Computed values

| formula | method | remark | result |
|---|---|---|---|
| exchange reaction MoHF5(g) + SiH4(g) → MoH2F4(g) + SiH3F(g) | ωB97X-D3(BJ) | a species has a lower, rearranged form | interatomic distance R(Mo-H) of the newly created bond in the first product 1.64 angstrom; Mayer bond index for the Mo-H bond formed in the first product 0.93; q_Mo (Hirshfeld, product 1) 0.96 e |
| gas-phase abstraction MoH2(EtCp)2 + CH3 → MoH(EtCp)2 + CH4 | ωB97X-D3(BJ) | - | length of the reacting Mo–H bond in the first reactant 1.67 angstrom; Mayer bond order of the reacting Mo-H bond in the first reactant 0.84; atomic charge of Mo in the first reactant from Hirshfeld population analysis 0.35 e |